{"compound": "SnHfGe2", "space_group": "R3m", "method": "r2SCAN meta-GGA", "electronic density of states near the Fermi level (within about 0.4 eV) [states/eV per atom]": 0.153}
{"compound": "Li₂HCl", "space_group": "R3̄m", "system": "(101̄0) face, 3.8-Å-thick slab", "method": "PBE+D3(BJ)", "ionization energy [eV]": 5.26}
{"compound": "HfO₂", "space_group": "P4₂/nmc", "system": "(100) face, 3.6-Å-thick slab", "method": "DFT-LDA", "ionization energy [eV]": 6.49}
{"compound": "Sc₃AlN₄", "space_group": "I4/mmm", "system": "neutral Sc_Al, 32-atom supercell, referenced to the pure elements", "method": "DFT (PBE)", "ΔE_f [eV]": -2.18}
{"compound": "chalcopyrite ZnSiP₂", "system": "(110) face, 3.8-Å-thick slab", "method": "DFT (PBEsol)", "E_surf [J/m^2]": 0.78}
{"compound": "MgZnO₂", "space_group": "P3m1", "system": "neutral Mgᵢ, 32-atom supercell, referenced to the pure elements", "method": "DFT (PBE)", "ΔE_f [eV]": 1.76}
{"compound": "Sr₂HfSnO₆", "space_group": "I4/m", "system": "(100) face, 11.4-Å-thick slab", "method": "DFT (PBEsol)", "E_surf [J/m^2]": 1.29}
{"compound": "CoAl", "space_group": "R3̄m", "system": "neutral V_Al, supercell of 32 atoms", "method": "DFT (PBEsol)", "mean outward relaxation of the nearest neighbours around the defect [angstrom]": -0.076, "largest host-atom relaxation distance [angstrom]": 0.135}
{"compound": "GaAlAsSb", "space_group": "Pmm2", "system": "Fe_Ga, 25% Fe doping", "method": "DFT (PBE)", "remark": "doubtful: the moment doesn't fit the electron count, so bands are partly filled on this k-mesh", "theoretical electronic gap between occupied and empty levels [eV]": 0.000}
{"compound": "FePtNi", "space_group": "P3m1", "method": "SevenNet-0 (machine-learned potential)", "B_0 [GPa]": 206}
{"compound": "ScBiAl₂O₆", "space_group": "R3", "system": "neutral V_Bi, 40-atom supercell, referenced to the pure elements", "method": "PET-OMat-S (machine-learned potential)", "ΔE_f [eV]": 4.88}
{"compound": "Sb₄SeS₅", "space_group": "Cm", "method": "PBE+D3(BJ)", "heat of formation [eV per atom]": -0.33}
{"compound": "TiVO₄", "space_group": "I4̄m2", "system": "(100) face, 3.8-Å-thick slab", "method": "MACE-MPA-0 (machine-learned potential)", "E_surf [J/m^2]": 0.48}
{"compound": "gamma-TaNO", "system": "(110) face, 7.4-Å-thick slab", "method": "DFT (PBEsol)", "E_surf [J/m^2]": 0.89}
{"compound": "InGaSe₂", "system": "free-standing 2D crystal", "method": "PET-MAD-S 1.6 (machine-learned potential)", "average two-dimensional elastic modulus E_2D [N/m]": 59.67}
{"compound": "MoGeSi", "space_group": "I4mm", "system": "(110) surface, 11.5 Å film", "method": "PW91", "remark": "doubtful: it includes the strain energy of another functional's geometry", "E_surf [J/m^2]": 1.85}
{"compound": "LiZnP", "space_group": "F-43m", "system": "Ni substituting for Li, 1 in 16", "method": "r2SCAN meta-GGA", "unit cell dimension a [angstrom]": 5.688, "average distance from the dopant site to its 4 nearest neighbors [angstrom]": 2.399, "volume change per atom [%]": -0.807}
{"compound": "Bi₄PO₄Cl", "space_group": "C2/m", "system": "(010) face, 7.7-Å-thick slab", "method": "DFT (PBEsol)", "E_surf [J/m^2]": 0.60}
{"compound": "In₃P₂As", "space_group": "Imm2", "system": "(100) face, 6.3-Å-thick slab", "method": "DFT (PBEsol)", "electron affinity [eV]": 4.63}
{"compound": "CdMg₃SeTeS₂", "space_group": "Pmm2", "method": "DFT (PBEsol)", "volume [Å³ per atom]": 26.4}
{"compound": "wulfenite (PbMoO₄)", "system": "(001) face, 9.2-Å-thick slab", "method": "PET-OMAD-S (machine-learned potential)", "E_surf [J/m^2]": 0.29}
{"compound": "CoPt2Ni", "space_group": "Cmmm", "method": "rVV10", "electronic density of states near the Fermi level (within about 0.4 eV) [states/eV per atom]": 1.286, "spin polarization near the Fermi level [%]": -43.21, "maximum atom-resolved spin moment [Bohr magnetons]": 1.847}
{"compound": "TiIrO₄", "space_group": "Cmmm", "system": "(100) face, 9.6-Å-thick slab", "method": "vdW-DF-cx", "vacuum work function [eV]": 5.94}
{"compound": "A15 Nb₃Al", "method": "rVV10", "electronic density of states near the Fermi level (within about 0.4 eV) [states/eV per atom]": 1.283}
{"compound": "Mo₂WO₉", "space_group": "P3̄m1", "method": "r2SCAN meta-GGA", "highest Γ-point phonon frequency of the simulation cell [cm-1]": 1032}
{"compound": "WMoSeTe₃", "space_group": "P3m1", "system": "Sb_Te (site 2 of 3), 1 out of 12", "method": "PET-OMAD-S (machine-learned potential)", "remark": "doubtful: it includes the strain energy of another functional's geometry", "ΔE_sub [eV]": 0.58}
{"compound": "WSSe", "space_group": "P-3m1", "system": "neutral S vacancy, 24-atom cell, from the pure elements", "method": "DFT (PBE)", "remark": "doubtful: it includes the strain energy of another functional's geometry", "ΔE_f [eV]": 3.23}
{"compound": "InGa₃Se₃S", "space_group": "P3m1", "method": "HSE06 hybrid DFT", "theoretical maximum gap around the Fermi energy [eV]": 1.635, "theoretical electronic gap between occupied and empty levels [eV]": 1.635}
{"compound": "NbNiAl2", "space_group": "I-4m2", "system": "(100) surface, 5.7 Å film", "method": "DFT (PBEsol)", "E_surf [J/m^2]": 2.09}
{"compound": "MnFe₂", "space_group": "Fmmm", "system": "(001) face, 11.9-Å-thick slab", "method": "DFT (PBEsol)", "E_surf [J/m^2]": 2.92}
{"compound": "Al6P5As", "space_group": "P3m1", "system": "neutral Al vacancy (site 1 of 6), 48-atom cell", "method": "DFT (PBEsol)", "remark": "doubtful: the moment doesn't fit the electron count, so bands are partly filled on this k-mesh", "total magnetic moment per cell [Bohr magnetons]": 1.203, "maximum atom-resolved spin moment [Bohr magnetons]": 0.220}
{"compound": "Mo₃Se₂S₄", "space_group": "P1", "system": "free-standing 2D crystal, 2-layer slab", "method": "DFT-LDA", "remark": "doubtful", "electron affinity [eV]": 4.33}